Calculated properties

PBEsol run on Cu3TaTi2 (P3m1, No. 156), under 5 GPa finished: density of states within about 0.2 eV of the Fermi level = 1.028 states/eV per atom
r2SCAN run on TaNbN2 (P-3m1, No. 164), cell parameters taken from HfTaN2 (remark: doubtful: the average over energy may be far from the value at the Fermi level itself, and can even change the other way) finished: density of states within about 0.2 eV of the Fermi level = 0.334 states/eV per atom
r2SCAN run on CaAu3 (I4/mmm) finished: density of states within about 0.2 eV of the Fermi level = 0.317 states/eV per atom, mean Fermi velocity = 9.675 10⁵ m/s
r2SCAN run on Ni2Fe3 (C2/m, No. 12) finished: density of states within about 0.2 eV of the Fermi level = 0.821 states/eV per atom, spin polarisation near the Fermi level = -66.51 %, largest spin moment on one atom = 2.885 μB [observed: Fe0.6Ni0.4 (alloy, Fm-3m): ordered moment = 2.44 μB (polycrystal, for Fe, 298 K, disordered, neutron scattering)]
PBEsol run on Zn2FeSi (Fm-3m), at 12 GPa finished: density of states within about 0.2 eV of the Fermi level = 0.798 states/eV per atom, spin polarisation near the Fermi level = -53.73 %, largest spin moment on one atom = 1.435 μB
LDA run on TiSeTe, 2D sheet, uniaxially strained by +2% along a shortest lattice vector finished: density of states within about 0.2 eV of the Fermi level = 0.446 states/eV per atom, energy relative to the unstrained cell = 2.273 meV/atom, uniaxial stress, positive in tension = 1.003 N/m
PBE run on NbScS4 (I-4m2, No. 119), under 3 GPa (remark: doubtful) finished: density of states within about 0.2 eV of the Fermi level = 0.176 states/eV per atom
PBEsol run on VScSi2 (Pmc2_1, No. 26), +4.5% axial strain in the [001] direction finished: density of states within about 0.2 eV of the Fermi level = 0.431 states/eV per atom, energy relative to the unstrained cell = 12.28 meV/atom, uniaxial stress, positive in tension = 5.722 GPa